Computed values

clean Si0.5Ge0.5(100) with the p(2×2) buckled-dimer reconstruction, recoil ejection of Ge from the surface, kick 50° from the outward normal at a random open azimuth to the Ge atom, which has 2 Ge-Ge and 1 Ge-Si bonds to the surface and is outermost, 1.22 nm² cell at 0 K by r2SCAN -> mean length of its Ge-Ge bonds to the surface (before the kick) 2.54 Å, Ge–Si internuclear separation for the bond holding it to the surface before the recoil is applied 2.46 Å